Yb₃Si₅/BeTe(001) Schottky contact; DFT (r2SCAN); interface energy: -0.35 J/m²